Formula; Symmetry; Theory; Formation energy from the elements [eV per atom]
Sn2IrO6; P21/c; r2SCAN+rVV10; -1.6
Y2RuO4F; I4/m; r2SCAN meta-GGA; -3.0
Fe3N2S; Cc; r2SCAN meta-GGA; -0.2
magnesium metaborate; C2/c; r2SCAN meta-GGA; -2.7